At the PET-MAD corrected by r2SCAN, by classical dynamics level, Li14MgF16 (space group I4/mmm, No. 139) (element: Li, temperature: 800, vacancies: 0) shows a log10 of Li's tracer diffusion coefficient (or its upper limit) at 800 K in the perfect crystal, in dynamics under a potential corrected by DFT of -6.11 cm²/s, a log10 of Li's ionic conductivity (or its upper limit) at 800 K in the perfect crystal, in dynamics under a potential corrected by DFT of -0.92 S/cm and an activation energy of Li's diffusion in the perfect crystal, in dynamics under a potential corrected by DFT of 0.58 eV.